Calculations on a Zn atom (bonded to 3 O; to 4 O without the defect; 3.73 Å from the defect) at an O vacancy (charge +2; the missing O was bonded to 1 In, 1 Ga and 1 Zn; nearest metals Zn at 2.1 Å, In at 2.5 Å, Ga at 3.0 Å, Ga at 3.1 Å and Ga at 3.5 Å) in InGaZnO4 quenched into the amorphous state at 270 K ps⁻¹ with LAK on r2SCAN geometries (remark: such values missed their lab check; a learned potential made the glass) yield a quadrupole coupling C_Q of ⁶⁷Zn of 43.3 MHz.
Calculations on the gas-phase reaction Si(OMe)3(dmae) → Si(OMe)3 + dmae (dmae: 2-dimethylaminoethoxo) with r2SCAN-D4//PBE0-D3(BJ) (remark: not checked against measurements) yield a bond dissociation enthalpy at 298 K of 460.7 kJ/mol.